Computed values

Q: What does PBEsol give for a neutral missing N atom (VN) in LiTiNO (Pmmn) (supercell size: 32 atoms)?
A: The calculated max. energy gap near E_F is 1.056 eV and the calculated HOMO-LUMO gap is 0.000 eV.

Task: estimate the PBEsol result for the (11-20) surface of Hf2S3 (R-3) (9.1 Å film).
Answer: electronic DOS in a window of about ±0.2 eV centered on the Fermi energy 0.331 states/eV per atom

Q: What does PET-OMat-S (machine-learned potential) give for the (11-20) surface of MgTi5 (P-6m2) (8.8 Å film)?
A: The surface energy γ is 1.6 J m-2.

Q: What does r2SCAN-L give for Ni incorporated on the Mn sublattice (NiMn) in MnFeSi₂ (Fm3̄m) (sublattice concentration 1/8) (remark: doubtful: it includes the strain energy of another functional's geometry)?
A: The ΔE_sub is -0.4 eV.

Task: estimate the HSE06 result for a neutral missing Ba atom (VBa) in BaPtAl₆ (P4/mmm) (supercell size: 32 atoms).
Answer: electronic DOS in a window of about ±0.4 eV centered on the Fermi energy 0.274 states/eV per atom

Q: What does PBEsol give for Ca₄Ag₃Bi (R3̄m)?
A: The volume per atom is 26 A^3/atom.

Task: estimate the optB88-vdW result for Hf₃Zn₂In (P4/mmm).
Answer: calculated electronic band gap 0.0 eV

Q: What does r2SCAN give for Te incorporated on the S sublattice (TeS) (next to 2 Sn and 1 Ti) in a sheet of TiSn₃S₂Se₆ (with 25% tellurium)?
A: The calculated max. energy gap near E_F is 0.357 eV and the calculated HOMO-LUMO gap is 0.357 eV.

Q: What does PBEsol give for S substituting for P in Zr5Pb3P (P63/mcm) (1 in 4)?
A: The electronic DOS in a window of about ±0.4 eV centered on the Fermi energy is 0.536 states/eV per atom.

Q: What does HSE06 give for CuAgB₂F₁₀ (P4)?
A: The calculated electronic band gap is 0.0 eV.

Q: What does rVV10+SOC give for a neutral missing Ir atom (VIr) in YTiIr₂Al (I4̄m2) (supercell size: 25 atoms)?
A: The electronic DOS in a window of about ±0.4 eV centered on the Fermi energy is 0.793 states/eV per atom.

Task: estimate the r2SCAN result for Au incorporated on the vanadium sublattice (Au_V) (12-fold site) in V₃B₂ (P4/mbm) (sublattice concentration 1/18).
Answer: lattice parameter along the a axis 5.731 angstrom, unit cell dimension c 3.017 angstrom, mean distance between the dopant and its 12 nearest neighbours 2.559 angstrom and change in average atomic volume 1.433 %